Simulation summary

GW (G₀W₀@PBEsol) gives monoclinic InCu7O4 (space group C2/m) a theoretical direct gap Eg,dir of 0.696 eV.

DFT-PBEsol predicts that La2CoSiGe (space group Cm) (-2.4% uniaxial strain along [100]) has a cell volume per atom of 21.6 Å3/atom.

DFT-r2SCAN gives rhombohedral SiBiTe3 (space group R-3) (remark: doubtful: it includes the strain energy of another functional's geometry) a formation energy per atom of -0.23 eV atom⁻¹.

MACE-MPA-0 (machine-learned potential) predicts that rhombohedral SnGe3Si6 (space group R3m) has a formation energy per atom of 0.06 eV atom⁻¹.

HSE06+D3(BJ) predicts that SO3 (space group P-421c) (at 2 GPa) has a theoretical direct gap Eg,dir of 7.649 eV.

DFT-r2SCAN predicts that tetragonal ZrPt6Cu (space group P4/mmm) has a theoretical bandgap energy of 0.00 eV.

DFT-r2SCAN predicts that VAu (space group P4/mmm) (remark: doubtful) has a lattice parameter a of 2.778 Å and a mean nearest-neighbor separation of 2.778 Å.

PET-MAD-S 1.6 (machine-learned potential) predicts that cubic Tl2RbAsF6 (space group Fm-3m) (remark: without LO-TO splitting) has a highest-frequency Γ mode without LO–TO splitting of 441 1/cm.

DFT-PBEsol gives tetragonal GaBAs2 (space group P-4m2) a cell volume per atom of 17.8 Å3/atom.

DFT-r2SCAN predicts that trigonal Mg2SSe (space group P3m1) has a bulk modulus of 55 GPa.

r²SCAN+D3(BJ) predicts that rhombohedral LaFCl2 (space group R3m) has a cell volume per atom of 23.8 Å3/atom.

DFT-HSE06 gives cubic Fe7InCN (space group F-43m) a theoretical bandgap energy of 0.00 eV.